{"formula": "reaction Rh(acac)(cod)* → Rh(acac)* + cod* on Rh(211) precovered with 5.6 Al per nm²", "case": "1.78 nm² cell, acac: acetylacetonate, cod: 1,5-cyclooctadiene", "xc": "r2SCAN+rVV10//rev-vdW-DF2", "remark": "the same calculation in rev-vdW-DF2 missed its lab check on clean surfaces' barriers; the slab's lower magnetic state isn't used", "saddle-point energy with respect to the gaseous reactant [eV]": -2.75}
{"formula": "HCOOH* → HCOO* + H* on Mo(321) already carrying 9.0 × 10¹⁴ CO/cm²", "case": "1.11 nm² of surface per periodic cell", "xc": "RPBE//rev-vdW-DF2", "remark": "the layer has a lower arrangement that the search missed; the search may have missed a lower arrangement of the layer; any barrier to entering the layer is left out", "saddle-point energy with respect to the gaseous reactant [eV]": 1.02}